First-principles data

[transition-state theory on r2SCAN+rVV10] clean TiN(100) surface, reaction Ru(chd)(CO)3 → C9H7O3Ru* + H* (by C-H scission, on the surface's metal atoms; Ru(chd)(CO)3 = tricarbonyl(1,3-cyclohexadiene)ruthenium) at a full inhibitor layer of butanethiol (bound by BuSH → C4H9S* + ½ H2; 5.6 per nm²), 1.78 nm² cell, gas at 10 Pa (remark: not checked against measurements; from a constrained structure, not a true saddle; its electronic state is in doubt; the inhibitors move aside, over an unknown barrier; the reference layer relaxed to a lower form; with estimated vibrations): Arrhenius activation energy of the surface reaction starting from the adsorbed state at 250 °C = 5.33 eV, log10(A / s⁻¹) for the reaction from the adsorbed state at 250 °C = 12.3, log10[k(250 °C)/s⁻¹] for the adsorbed precursor state reacting = -39.0
[transition-state theory on HSE06-D3(BJ)//r2SCAN+rVV10] methylated a-SiO2 representing SiOCH, with surface densities of 2.8 nm⁻² for Si-CH3 and 1.4 nm⁻² for OH, reaction O-H* + CoCp(CO)2 → O-Co(CO)2* + CpH (CoCp(CO)2 = dicarbonyl(cyclopentadienyl)cobalt), 1.45 nm² cell, gas at 10 Pa (remark: r2SCAN+rVV10 missed its lab check on sticking probabilities; one patch of a glass that a learned potential made; the slab may have a lower form): Arrhenius activation energy of the surface reaction starting from the adsorbed state at 250 °C = 1.73 eV, log10[k(250 °C)/s⁻¹] for the adsorbed precursor state reacting = -4.1, log10(k_−1/s⁻¹) for the reverse step at 250 °C = 9.9, decadic logarithm of the reaction probability per incident molecule at 250 °C = -14.9
[transition-state theory on r2SCAN+rVV10] clean Cu(111), reaction [C4H9S]* + Ru(tmm)(CO)3 → [C4H9S]Ru(tmm)(CO)2* + CO (Ru(tmm)(CO)3 = tricarbonyl(trimethylenemethane)ruthenium) at a full inhibitor layer of butanethiol (bound by BuSH → C4H9S* + ½ H2; 6.1 per nm²), less one molecule per cell,, 1.48 nm² cell, gas at 10 Pa (remark: not checked against measurements; a higher saddle may lie on the way; from a constrained structure, not a true saddle; with estimated vibrations): Arrhenius activation energy of the surface reaction starting from the adsorbed state at 250 °C = 2.84 eV, log10(A / s⁻¹) for the reaction from the adsorbed state at 250 °C = 13.0, log10[k(250 °C)/s⁻¹] for the adsorbed precursor state reacting = -14.3, log10(k_−1/s⁻¹) for the reverse step at 250 °C = 2.0, decadic logarithm of the reaction probability per incident molecule at 250 °C = -27.5
[transition-state theory on optB88-vdW//r2SCAN+rVV10] clean W(110), reaction Hf(NMe2)4 → C8H23HfN4* + H* (by C-H scission; Hf(NMe2)4 = tetrakis(dimethylamido)hafnium) at a full inhibitor layer of chlorotrimethylsilane (bound by SiMe3Cl → SiC3H9* + Cl*; 2.0 per nm²), less one molecule per cell,, 1.48 nm² cell, gas at 10 Pa (remark: not checked against measurements; an unconfirmed saddle; the inhibitors move aside, over an unknown barrier; with estimated vibrations): Arrhenius activation energy of the surface reaction starting from the adsorbed state at 250 °C = 0.47 eV, log10[k(250 °C)/s⁻¹] for the adsorbed precursor state reacting = 8.6, log10(k_−1/s⁻¹) for the reverse step at 250 °C = 7.2, decadic logarithm of the reaction probability per incident molecule at 250 °C = 0.0
[transition-state theory on ωB97M-V//r2SCAN+rVV10] a-Si3N4 surface bearing 4.3 NH2 groups and 4.3 NH groups per nm², reaction C6H4N3* + H2 → benzotriazole + H* at a full inhibitor layer of benzotriazole (bound by benzotriazole + NH2* → C6H4N3* + NH3; 3.4 per nm²), 1.16 nm² cell, gas at 10 Pa (remark: r2SCAN+rVV10 missed its lab check on layers' densities and losses; its edge-sharing tetrahedra may be unusually reactive; one patch of a glass that a learned potential made; the slab has a lower form): Arrhenius activation energy of the surface reaction starting from the adsorbed state at 250 °C = 2.59 eV, log10[k(250 °C)/s⁻¹] for the adsorbed precursor state reacting = -14.8, log10(k_−1/s⁻¹) for the reverse step at 250 °C = -8.9, Ea,des of the gaseous product at 250 °C (Arrhenius) = 1.11 eV, log10 of the rate coefficient for desorption of the gaseous product in s⁻¹ at 250 °C = 7.0, decadic logarithm of the reaction probability per incident molecule at 250 °C = -27.0
[transition-state theory on optB88-vdW//r2SCAN+rVV10] Cu2O(100) with 5.6×10¹⁴ cm⁻² bridging OH (copper native oxide model), reaction O-H* + Hf(NMe2)4 → O-Hf(NMe2)3* + HNMe2 (Hf(NMe2)4 = tetrakis(dimethylamido)hafnium) at a full inhibitor layer of 3-hexyne (bound by hexyne + H* → C6H11*; 2.8 per nm²), less one molecule per cell,, 1.43 nm² cell, gas at 10 Pa (remark: not checked against measurements; with estimated vibrations): Arrhenius activation energy of the surface reaction starting from the adsorbed state at 250 °C = 0.59 eV, log10[k(250 °C)/s⁻¹] for the adsorbed precursor state reacting = 2.9, log10(k_−1/s⁻¹) for the reverse step at 250 °C = 4.7, decadic logarithm of the reaction probability per incident molecule at 250 °C = -7.0
[transition-state theory on optB88-vdW//r2SCAN+rVV10] bare Mo(110), reaction MoCl5 → MoCl4* + Cl* at a full inhibitor layer of pivalic acid (bound by tBuCOOH → C5H9O* + O* + ½ H2; 2.6 per nm²), 1.54 nm² cell, gas at 10 Pa (remark: not checked against measurements; from a constrained structure, not a true saddle; the adsorbed precursor is ionized, so this holds only at about one per cell; the inhibitors move aside, over an unknown barrier; the top may be a constrained point on the way into the layer; with estimated vibrations): Arrhenius activation energy of the surface reaction starting from the adsorbed state at 400 °C = 0.24 eV, log10[k(400 °C)/s⁻¹] for the adsorbed precursor state reacting = 10.4, base-10 logarithm of the per-site forward rate in s⁻¹ at 400 °C, assuming no reverse reaction = 3.7
[transition-state theory on r2SCAN+rVV10] bare Ru(0001), reaction [CH3O3S]* + Ru(tmm)(CO)3 → [CH3O3S]Ru(tmm)(CO)2* + CO (Ru(tmm)(CO)3 = tricarbonyl(trimethylenemethane)ruthenium) at a full inhibitor layer of methanesulfonic acid (bound by MeSO3H → CH3SO3* + ½ H2; 5.7 per nm²), less one molecule per cell,, 1.57 nm² cell, gas at 10 Pa (remark: not checked against measurements; with estimated vibrations): Arrhenius activation energy of the surface reaction starting from the adsorbed state at 250 °C = 1.47 eV, log10(A / s⁻¹) for the reaction from the adsorbed state at 250 °C = 12.5, log10[k(250 °C)/s⁻¹] for the adsorbed precursor state reacting = -1.7, log10(k_−1/s⁻¹) for the reverse step at 250 °C = 7.3, Ea,des of the gaseous product at 250 °C (Arrhenius) = 0.44 eV, log10 A (s⁻¹) for desorption of the gaseous product at 250 °C = 14.6
[transition-state theory on optB88-vdW//r2SCAN+rVV10] hydroxylated (-111) surface of monoclinic ZrO2, with 4.5 bridging OH groups per nm², reaction O-H* + MoCl5 → O-MoCl4* + HCl at a full inhibitor layer of (dimethylamino)trimethylsilane (bound by SiMe3(NMe2) + H* → SiC3H9* + C2H7N; 3.0 per nm²), less one molecule per cell,, 1.33 nm² cell, gas at 10 Pa (remark: not checked against measurements; from a constrained structure, not a true saddle; with estimated vibrations): Arrhenius activation energy of the surface reaction starting from the adsorbed state at 400 °C = 0.42 eV, log10[k(400 °C)/s⁻¹] for the adsorbed precursor state reacting = 10.4, log10(k_−1/s⁻¹) for the reverse step at 400 °C = 10.2, decadic logarithm of the reaction probability per incident molecule at 400 °C = 0.0
[transition-state theory on ωB97M-V//r2SCAN+rVV10] Si(100)-(2×1) with H-Si-Si-H surface dimers (one H per dimer atom), reaction Si-H* + Hacac → Si-acac* + H2 (Hacac = acetylacetone (enol)), 1.18 nm² cell, gas at 10 Pa (remark: r2SCAN+rVV10 missed its lab check on sticking probabilities; a higher saddle may lie on the way): Arrhenius activation energy of the surface reaction starting from the adsorbed state at 250 °C = 1.51 eV, log10[k(250 °C)/s⁻¹] for the adsorbed precursor state reacting = -2.2, log10(k_−1/s⁻¹) for the reverse step at 250 °C = -4.6, decadic logarithm of the reaction probability per incident molecule at 250 °C = -15.0
[transition-state theory on rev-vdW-DF2//r2SCAN+rVV10] amorphous HfO2 with 6.7 OH/nm², reaction O-H* + SiMe2(NMe2)2 → O-SiMe2(NMe2)* + HNMe2 (SiMe2(NMe2)2 = bis(dimethylamino)dimethylsilane), 1.19 nm² cell, gas at 10 Pa (remark: this method missed its lab check on sticking probabilities; one patch of a glass that a learned potential made): Arrhenius activation energy of the surface reaction starting from the adsorbed state at 250 °C = 0.53 eV, log10[k(250 °C)/s⁻¹] for the adsorbed precursor state reacting = 5.8, log10(k_−1/s⁻¹) for the reverse step at 250 °C = 2.9, decadic logarithm of the reaction probability per incident molecule at 250 °C = -6.2
[transition-state theory on optB88-vdW//r2SCAN+rVV10] amorphous InGaZnO4 with 6.9 OH per nm², reaction [C4H9S]* + Ru(tmm)(CO)3 → [C4H9S]Ru(tmm)(CO)2* + CO (Ru(tmm)(CO)3 = tricarbonyl(trimethylenemethane)ruthenium) at a full inhibitor layer of butanethiol (bound by BuSH + OH* → C4H9S* + H2O; 5.2 per nm²), less one molecule per cell,, 1.16 nm² cell, gas at 10 Pa (remark: not checked against measurements; an unconfirmed saddle; one patch of a glass that a learned potential made; the slab has a lower form; with estimated vibrations): Arrhenius activation energy of the surface reaction starting from the adsorbed state at 250 °C = 2.10 eV, log10[k(250 °C)/s⁻¹] for the adsorbed precursor state reacting = -7.3, log10(k_−1/s⁻¹) for the reverse step at 250 °C = 9.9, decadic logarithm of the reaction probability per incident molecule at 250 °C = -19.8